DFT results

| Crystal | Space group | Case | Method | Remark | Relaxation energy (charge +2, from the geometry of charge +1) [eV] | Huang Rhys factor (charge +2, from the geometry of charge +1) | Effective phonon energy (charge +2, along the +2/+1 configuration coordinate) [meV] | Relaxation energy (charge +1, from the geometry of charge +2) [eV] | Huang Rhys factor (charge +1, from the geometry of charge +2) | Effective phonon energy (charge +1, along the +2/+1 configuration coordinate) [meV] |
|---|---|---|---|---|---|---|---|---|---|---|
| 4H-SiC | P63mc, #186 | nitrogen–oxygen defect pair (N_C–O_C), hh configuration (hexagonal C site + hexagonal C site), total magnetic moment 1 μB for q = +2 and 0 μB for q = +1, metastable configuration for q = +1 | hybrid DFT (HSE06) | the pair isn't bound at some charges; such values missed their lab check | 1.10 | 27 | 38 | 0.61 | 15 | 36 |